{"compound": "tetragonal AlPt4Sr2Si3", "space_group": "#115", "system": "neutral platinum vacancy (site 1 of 3), simulation box of 30 atoms", "method": "r2SCAN", "average nearest-neighbor outward relaxation at the defect site [Å]": 0.044, "max. displacement of host atoms [Å]": 0.131}
{"compound": "rhombohedral ZnNiBe6", "space_group": "#166", "system": "(11-20) surface, 9.2-Å-thick slab", "method": "SG4", "remark": "doubtful: it includes the strain energy of another functional's geometry", "specific surface energy [J m-2]": 2.0}
{"compound": "orthorhombic Zn3HgCdSe5", "space_group": "#44", "system": "(1 0 0) surface, 6.2-Å-thick slab", "method": "r2SCAN", "remark": "doubtful: it includes the strain energy of another functional's geometry", "specific surface energy [J m-2]": 0.4}
{"compound": "hexagonal Nb3ZrN4", "space_group": "#187", "system": "fluorine on the nitrogen site (next to 6 Nb), 1 of 16 replaced", "method": "HSE06", "substitution energy E_sub [eV]": 2.0}
{"compound": "tetragonal CuHfGeSi", "space_group": "#129", "system": "neutral germanium vacancy, simulation box of 32 atoms", "method": "BEEF-vdW", "density of states within about 0.4 eV of the Fermi energy [states/eV per atom]": 0.381}
{"compound": "cubic PdSe2", "system": "(0 0 1) surface, 6.2-Å-thick slab", "method": "r2SCAN", "specific surface energy [J m-2]": 0.2}
{"compound": "Pd3AuIn", "space_group": "Cmcm", "system": "(100) surface, 9.2 Å film", "method": "PET-OMat-S (machine-learned potential)", "specific surface energy [J m-2]": 1.0}
{"compound": "orthorhombic VAl2O5", "space_group": "#63", "method": "MACE-MPA-0 (machine-learned potential)", "minimum optical phonon frequency ω_min at the Γ point (imaginary modes negative) [cm-1]": 142.8}
{"compound": "hexagonal Cu9Co4Ru", "space_group": "#187", "system": "silver on the copper site (site 4 of 5), doped with 3.7% silver", "method": "PBEsol", "a [Å]": 2.513, "c-axis length [Å]": 29.32, "average nearest-neighbor distance at the 12-coordinate dopant site [Å]": 2.567, "atomic volume change ΔΩ/Ω0 [%]": 1.280}
{"compound": "TiCu3Al2", "space_group": "P63/mmc", "system": "(10-10) surface, 3.5 Å film", "method": "SG4", "workfunction [eV]": 4.2}
{"compound": "monoclinic Zn2Au2YSr", "space_group": "#12", "method": "r2SCAN", "density of states within about 0.4 eV of the Fermi energy [states/eV per atom]": 0.607, "G_VRH [GPa]": 21.09, "polycrystalline Young's modulus (Hill) [GPa]": 57.14, "Poisson's ratio from the Hill-averaged bulk and shear moduli": 0.354, "longitudinal sound velocity vl (polycrystalline) [km s⁻¹]": 3.323, "speed of sound (shear waves, polycrystal) [km s⁻¹]": 1.578}
{"compound": "tetragonal Al4Ga3InCa2", "space_group": "#115", "system": "neutral aluminum antisite on the gallium site (4-fold site), simulation box of 40 atoms", "method": "HSE06", "density of states within about 0.4 eV of the Fermi energy [states/eV per atom]": 0.233}
{"compound": "FeRhNi2", "space_group": "I4/mmm", "method": "PET-OMat-S (machine-learned potential)", "formation energy per atom [eV per atom]": 0.0}
{"compound": "Hf3N4", "space_group": "R-3m", "system": "(11-20) surface, 5.1 Å film", "method": "r2SCAN", "E_vac − E_CBM [eV]": 2.5}
{"compound": "YGaAl2", "space_group": "P4/mmm", "system": "Sn substituting for Al, 1 in 16", "method": "PBEsol", "density of states within about 0.4 eV of the Fermi energy [states/eV per atom]": 0.347}
{"compound": "TaNi2Te3", "system": "Co substituting for Ni (9-fold site) in a sheet, 1 in 12", "method": "HSE06", "substitution energy E_sub [eV]": 1.2}
{"compound": "tetragonal Sn2ZnPt9", "space_group": "#123", "system": "neutral zinc antisite on the platinum site (site 3 of 4), simulation box of 24 atoms", "method": "r2SCAN", "average nearest-neighbor outward relaxation at the defect site [Å]": -0.035, "max. displacement of host atoms [Å]": 0.065}
{"compound": "Ag3BiTe4", "space_group": "C2/m", "system": "neutral Bi-on-Ag antisite (site 2 of 2), 24-atom cell", "method": "PBEsol", "density of states within about 0.4 eV of the Fermi energy [states/eV per atom]": 0.399}
{"compound": "hexagonal Au2PdLa3Mg3", "space_group": "#189", "system": "(10-10) surface, 13.4-Å-thick slab", "method": "r2SCAN", "nearest-neighbor distance averaged over all atoms [Å]": 2.923, "film thickness (nucleus to nucleus) [Å]": 12.06, "minimum interatomic distance [Å]": 2.725}
{"compound": "L12 Pd3V", "system": "lutetium on the palladium site, 1 of 24 replaced", "method": "PBEsol", "density of states within about 0.4 eV of the Fermi energy [states/eV per atom]": 1.021, "spin polarization near the Fermi level [%]": 72.79, "total magnetization of the cell [Bohr magnetons]": 12.37, "largest single-site spin moment (m_max) [Bohr magnetons]": 1.465}
{"compound": "rhombohedral Rb3PoH", "space_group": "#166", "system": "neutral interstitial rubidium, simulation box of 35 atoms", "method": "HSE06", "remark": "doubtful: the moment doesn't fit the electron count, so bands are partly filled on this k-mesh", "calculated max. energy gap near EF [eV]": 2.389, "calculated E_gap (HOMO-LUMO) [eV]": 0.000, "total magnetization of the cell [Bohr magnetons]": 0.750, "largest single-site spin moment (m_max) [Bohr magnetons]": 0.102}
{"compound": "orthorhombic La3PAs2", "space_group": "#71", "method": "PBEsol", "mean atomic volume [Å3/atom]": 28}
{"compound": "MoN", "space_group": "P63/mmc", "system": "Gd substituting for Mo (site 1 of 2), 1 in 16", "method": "PET-OMat-S (machine-learned potential)", "substitution energy E_sub [eV]": -0.9}
{"compound": "tetragonal Ni2K3F7", "space_group": "#139", "system": "selenium on the fluorine site (site 3 of 3), 1 of 14 replaced", "method": "r²SCAN0", "remark": "not the ground state", "calculated E_gap (HOMO-LUMO) [eV]": 2.434, "total magnetization of the cell [Bohr magnetons]": 9, "largest single-site spin moment (m_max) [Bohr magnetons]": 1.824}
{"compound": "monoclinic Ga5AgCa2", "space_group": "#11", "method": "rev-vdW-DF2", "density of states within about 0.4 eV of the Fermi energy [states/eV per atom]": 0.308}
{"compound": "tetragonal Rh9FeNb2", "space_group": "#123", "system": "platinum on the iron site, 1 of 4 replaced", "method": "PBEsol", "density of states within about 0.4 eV of the Fermi energy [states/eV per atom]": 0.838, "spin polarization near the Fermi level [%]": 4.85, "total magnetization of the cell [Bohr magnetons]": 10.37, "largest single-site spin moment (m_max) [Bohr magnetons]": 3.042}
{"compound": "In3Se2", "space_group": "R-3m", "system": "(10-11) surface, 3.5 Å film", "method": "TM", "remark": "doubtful: it includes the strain energy of another functional's geometry", "specific surface energy [J m-2]": 0.6}
{"compound": "Ba2AuInO4", "space_group": "P4/mmm", "system": "Tl substituting for In, 1 in 4", "method": "PBEsol", "calculated max. energy gap near EF [eV]": 0.925, "calculated E_gap (HOMO-LUMO) [eV]": 0.925}
{"compound": "orthorhombic SnSr2O4", "space_group": "#64", "system": "cadmium on the tin site, 1 of 4 replaced", "method": "r²SCAN+rVV10", "substitution energy E_sub [eV]": 5.7}
{"compound": "hexagonal AuSrSi", "space_group": "#194", "system": "neutral silicon vacancy, 24-atom supercell, referenced to the pure elements", "method": "HSE06", "remark": "doubtful: it includes the strain energy of another functional's geometry", "formation energy [eV]": 0.8}
{"compound": "Mg5Ga2", "space_group": "C2/c", "system": "Zn substituting for Ga, 1 in 8", "method": "AM05", "remark": "doubtful: it includes the strain energy of another functional's geometry", "substitution energy E_sub [eV]": 0.5}
{"compound": "Ba2IrO4", "space_group": "P4/mmm", "system": "neutral Ba vacancy, 28-atom cell", "method": "r2SCAN", "remark": "not the ground state", "average nearest-neighbor outward relaxation at the defect site [Å]": 0.165, "max. displacement of host atoms [Å]": 0.250}